Task: estimate the DFT (r2SCAN) result for an O₂Si≡Si• centre near the SiO2/Si(110) interface (1.4 Å into the amorphous SiO2 from interface 1, total charge 0, reaction: Si-H → bare Si + H in a nearby bond) (remark: one path at one site in one model; the bonds that change differ from those named; a lower spin state wasn't relaxed; only H's modes are counted, with one too many at the saddle; the same calculation in HSE06 missed its lab check).
Answer: forward-barrier shift from zero-point motion with hydrogen -0.083 eV, ZPE correction to E_a,fwd with D in place of H -0.059 eV, ZPE(transition state) − ZPE(final state) for hydrogen -0.065 eV, change in reverse barrier height due to zero-point energy, D case -0.046 eV, reaction ZPE change, products minus reactants, with ¹H -0.018 eV and difference in zero-point energy between products and reactants, with deuterium -0.013 eV